TiNi3Pt (Cm) by DFT-PBEsol -> bulk modulus 225 GPa
Sc4SbAs3 (Pm-3m) by DFT (LDA) -> bulk modulus 92 GPa
Ta2W3Mo (Amm2) by PET-OMat-S (machine-learned potential) -> bulk modulus 252 GPa
Ag3VTe4 (P-43m) by DFT-PBEsol -> bulk modulus 22 GPa
Li2InGaSe4 (I-42m) by SevenNet-l3i5 (machine-learned potential) -> bulk modulus 33 GPa
Ti3GaC2 MAX phase by DFT-PBEsol -> bulk modulus 173 GPa
Cd2Mg3ZnO6 (P1) by DFT-HSE06 -> bulk modulus 121 GPa
BaYSb (P4/nmm) by DFT-r2SCAN -> bulk modulus 28 GPa
IrAgIn2 (Pmmm) by DFT-PBEsol -> bulk modulus 125 GPa
AgGaSnS4 (I-4) by DFT-PBEsol -> bulk modulus 34 GPa
In2BC2 (I4/mmm) by HSE12 -> bulk modulus 124 GPa
SrO (P6_3/mmc), starting from the wurtzite structure by PET-OMAD-S (machine-learned potential) -> bulk modulus 74 GPa; vs expt.: SrO (Fm-3m): bulk modulus = 89.28 GPa (298 K, isothermal)
CuAgAl2O4 (P-6m2), m/n superlattice, m = 1, n = 1 by PET-OMat-S (machine-learned potential) -> bulk modulus 156 GPa
YPd5Sb (P4/mmm) by SevenNet-0 (machine-learned potential) -> bulk modulus 131 GPa
CdIn2PbO6 (R3) by DFT-PBEsol -> bulk modulus 146 GPa
SrMgPdGe2 (I-4m2) by DFT-PBEsol -> bulk modulus 73 GPa
InAlGaP3 (Cc) by DFT-PBEsol -> bulk modulus 79 GPa
Sn4AsSbBr2 (P2/m) by DFT-PBEsol -> bulk modulus 42 GPa
Zr4SeS3 (I4mm) by PET-OMAD-S (machine-learned potential) -> bulk modulus 111 GPa
CaS2 (I4/mcm) by PET-OMat-S (machine-learned potential) -> bulk modulus 53 GPa
Hf5C (R-3m) by rVV10 -> bulk modulus 120 GPa
Ni2Cu2Al (I4/mmm) by DFT-r2SCAN -> bulk modulus 179 GPa
Cd3ZnSe2Te2 (Amm2) by Stillinger-Weber (force field) -> bulk modulus 52 GPa
Sn3PbCl4I4 (P1) by rVV10 (remark: doubtful: it relaxed to a cell whose proportions differ from the given one's by over 8%) -> bulk modulus 19 GPa